Computed values

compound, space group, method, remark, ΔE_mix vs. R3m MoS2 and R3m MoTe2 [meV/atom]
Mo4TeS7, R3m, SG4, doubtful: it includes the strain energy of another functional's geometry, 6.462